DFT results

| compound | space group | system | theory | remark | result |
|---|---|---|---|---|---|
| ordered Mg0.125Zn0.875Se | F-43m, #216 | silicon incorporated on the zinc sublattice, ordered alloy, 24g site, 4 Se neighbours at a mean 2.46 Å | r2SCAN | - | unpaired electrons (charge +2) 0.0; unpaired electrons (charge +1) 1; unpaired electrons (charge 0) 0.0 |
| baddeleyite-type hafnium dioxide | - | molybdenum interstitial defect | r2SCAN | the spin is unsure; a lower state may be missing | unpaired electrons (charge -1) 1; unpaired electrons (charge -2) 0.0 |
| Al7BN8 | Cm, #8 | palladium interstitial defect, chemically ordered alloy | r2SCAN | the spin is unsure; a lower state may be missing | unpaired electrons (charge +4) 0.0; unpaired electrons (charge +2) 0.0; unpaired electrons (charge +1) 1; unpaired electrons (charge 0) 0.0; local moment on the Pd atom (charge +1, in its PAW sphere) 0.47 μB |
| Mg3CdTe4 | P-43m | interstitial Si, an ordered alloy | r2SCAN+rVV10 | the spin is unsure; a lower state may be missing | unpaired electrons (charge +2) 0.0; unpaired electrons (charge +1) 1; unpaired electrons (charge 0) 0.0; unpaired electrons (charge -1) 1; unpaired electrons (charge -2) 0.0; local moment on the Si atom (charge +1, in its PAW sphere) 0.16 μB |
| cubic BAs | F-43m | interstitial Pt | r2SCAN | the spin is unsure; a lower state may be missing | unpaired electrons (charge +2) 0.0; unpaired electrons (charge +1) 1; unpaired electrons (charge 0) 0.0; local moment on the Pt atom (charge +1, in its PAW sphere) 0.11 μB |
| wurtzite ZnO | P63mc | C on O's site | r2SCAN | the spin is unsure | unpaired electrons (charge +6) 0.0 |
| ordered Ga0.75Al0.25P | P-43m, #215 | lithium incorporated on the aluminum sublattice, chemically ordered alloy | r2SCAN | the spin is unsure | unpaired electrons (charge +4) 0.0; unpaired electrons (charge 0) 2; unpaired electrons (charge -1) 1; unpaired electrons (charge -2) 0.0 |
| Ge4Se3S | P-1 | Rh on Ge's site, an ordered alloy, on the 2i site with 1 S + 2 Se neighbours at a mean 2.53 Å | r2SCAN+rVV10 | the spin is unsure; a lower state may be missing | unpaired electrons (charge 0) 1; local moment on the Rh atom (charge 0, in its PAW sphere) 0.51 μB |
| ordered Ga0.5Al0.5Sb | P-4m2, #115 | silver incorporated on the gallium sublattice, chemically ordered alloy | r2SCAN+rVV10 | the spin is unsure | unpaired electrons (charge 0) 0.0; unpaired electrons (charge -1) 1; unpaired electrons (charge -2) 0.0; local moment on the Ag atom (charge -1, in its PAW sphere) 0.07 μB |
| BiSbTe3 | P2/m, #10 | manganese incorporated on the bismuth sublattice, chemically ordered alloy | r2SCAN+rVV10 | - | unpaired electrons (charge -1) 5; local moment on the Mn atom (charge -1, in its PAW sphere) 4.37 μB |
| MgZnSe2 | P-4m2 | Ba on Zn's site, an ordered alloy | r2SCAN+rVV10 | - | unpaired electrons (charge +1) 1; unpaired electrons (charge 0) 0.0 |
| tetragonal perovskite lead titanium oxide | - | nitrogen incorporated on the oxygen sublattice, 2c site, 2-fold coordinated by titanium, average site–Ti distance 1.97 Å | r2SCAN | the spin is unsure | unpaired electrons (charge +5) 0.0 |
| γ-indium(II) selenide | R3m, #160 | gold interstitial defect | r2SCAN+rVV10 | a lower state may be missing; the spin is unsure | unpaired electrons (charge +1) 0.0; unpaired electrons (charge 0) 1; unpaired electrons (charge -1) 0.0; local moment on the Au atom (charge 0, in its PAW sphere) 0.13 μB |
| rutile stannic oxide | P42/mnm, #136 | phosphorus incorporated on the oxygen sublattice | r2SCAN | - | unpaired electrons (charge +7) 0.0 |
| ordered AlSb0.75As0.25 | P-43m, #215 | tantalum incorporated on the aluminum sublattice, chemically ordered alloy | r2SCAN+rVV10 | the spin is unsure | unpaired electrons (charge +2) 0.0; unpaired electrons (charge +1) 1; unpaired electrons (charge 0) 2; local moment on the Ta atom (charge +1, in its PAW sphere) 0.70 μB; local moment on the Ta atom (charge 0, in its PAW sphere) 1.25 μB |
| magnesium aluminum oxide spinel | - | zinc incorporated on the aluminum sublattice | r2SCAN | - | unpaired electrons (charge 0) 1; unpaired electrons (charge -1) 0.0 |
| wurtzite CdS | P63mc | Bi on S's site | r2SCAN+rVV10 | the spin is unsure | unpaired electrons (charge +3) 0.0; unpaired electrons (charge +1) 2; unpaired electrons (charge 0) 1; unpaired electrons (charge -1) 0.0; local moment on the Bi atom (charge +1, in its PAW sphere) 0.88 μB; local moment on the Bi atom (charge 0, in its PAW sphere) 0.42 μB |
| cristobalite-like germanium(IV) selenide | I-42d, #122 | chromium incorporated on the germanium sublattice | r2SCAN+rVV10 | - | unpaired electrons (charge -3) 3 |
| yttrium aluminum nitride YAl3N4 | Cm, #8 | rhenium incorporated on the aluminum sublattice, atomically ordered alloy, substitution at the 2a Wyckoff site, 4 neighbouring N atoms, average site–N distance 1.96 Å | r2SCAN | the spin is unsure | unpaired electrons (charge -2) 0.0; local moment on the Re atom (charge +3, in its PAW sphere) 0.61 μB; local moment on the Re atom (charge +2, in its PAW sphere) 1.24 μB; local moment on the Re atom (charge +1, in its PAW sphere) 0.75 μB; local moment on the Re atom (charge 0, in its PAW sphere) 1.36 μB; local moment on the Re atom (charge -1, in its PAW sphere) 0.69 μB |
| ZrSiO4 | I41/amd | Pt on Si's site | r2SCAN | the spin is unsure | unpaired electrons (charge +1) 1; unpaired electrons (charge 0) 0.0; unpaired electrons (charge -1) 1; unpaired electrons (charge -2) 0.0; unpaired electrons (charge -3) 1; unpaired electrons (charge -4) 0.0 |
| ordered Hf0.5Zr0.5O2 | P-1, #2 | beryllium incorporated on the zirconium sublattice, chemically ordered alloy | r2SCAN | - | unpaired electrons (charge +2) 0.0; unpaired electrons (charge +1) 1; unpaired electrons (charge 0) 0.0; unpaired electrons (charge -2) 0.0 |
| α-gallia | R-3c, #167 | gold interstitial defect | r2SCAN | the spin is unsure; a lower state may be missing | unpaired electrons (charge +1) 0.0; unpaired electrons (charge -1) 0.0 |
| alpha-molybdic oxide | Pnma, #62 | gold incorporated on the molybdenum sublattice | r2SCAN+rVV10 | the spin is unsure | unpaired electrons (charge +1) 2; unpaired electrons (charge 0) 1; unpaired electrons (charge -1) 0.0; unpaired electrons (charge -3) 0.0; unpaired electrons (charge -4) 1; unpaired electrons (charge -5) 0.0 |
| tetragonal BaTiO3 | P4mm | Pd on Ti's site | r2SCAN | the perfect host is probably unstable at 0 K; the spin is unsure; a lower state may be missing | unpaired electrons (charge -3) 1; local moment on the Pd atom (charge -3, in its PAW sphere) 0.77 μB |
| zinc-blende ZnS | - | gold interstitial defect | r2SCAN | a lower state may be missing | unpaired electrons (charge +1) 0.0; unpaired electrons (charge 0) 1; unpaired electrons (charge -1) 0.0 |
| monoclinic arsenic(III) telluride | - | silver incorporated on the arsenic sublattice, Wyckoff position 4i, 6-fold coordinated by Te, average bond length 2.87 Å | r2SCAN+rVV10 | the spin is unsure | unpaired electrons (charge -1) 1; unpaired electrons (charge -2) 0.0 |
| ferroelectric LiNbO3 | R3c | Pd on Nb's site | r2SCAN | the spin is unsure | unpaired electrons (charge +2) 3; unpaired electrons (charge +1) 2; unpaired electrons (charge 0) 1; unpaired electrons (charge -1) 0.0; unpaired electrons (charge -2) 1; unpaired electrons (charge -3) 2 |
| ordered Sc0.125Al0.875N | Cm, #8 | cerium incorporated on the aluminum sublattice, atomically ordered alloy, substitution at the 2a Wyckoff site, 4 neighbouring N atoms, average site–N distance 1.91 Å | r2SCAN | the spin is unsure | unpaired electrons (charge +1) 0.0; unpaired electrons (charge 0) 1; unpaired electrons (charge -1) 2; local moment on the Ce atom (charge 0, in its PAW sphere) 0.85 μB; local moment on the Ce atom (charge -1, in its PAW sphere) 1.22 μB |
| InAlP2 | P-4m2 | interstitial Au | r2SCAN | a lower state may be missing | unpaired electrons (charge +1) 0.0; unpaired electrons (charge 0) 1; unpaired electrons (charge -1) 0.0 |
| B3 aluminium antimonide | - | calcium incorporated on the aluminum sublattice | r2SCAN+rVV10 | - | unpaired electrons (charge +1) 0.0; unpaired electrons (charge 0) 1; unpaired electrons (charge -1) 0.0; local moment on the Ca atom (charge 0, in its PAW sphere) 0.03 μB |
| ordered In0.25Al0.75As | P-43m, #215 | germanium incorporated on the arsenic sublattice, chemically ordered alloy | r2SCAN | - | unpaired electrons (charge 0) 1; unpaired electrons (charge -1) 0.0; local moment on the Ge atom (charge 0, in its PAW sphere) 0.19 μB |
| Si2CN4 | Aea2 | interstitial Pt | r2SCAN | the spin is unsure; a lower state may be missing | unpaired electrons (charge +2) 0.0; unpaired electrons (charge 0) 0.0; unpaired electrons (charge -2) 0.0; unpaired electrons (charge -3) 1; local moment on the Pt atom (charge -3, in its PAW sphere) 0.20 μB |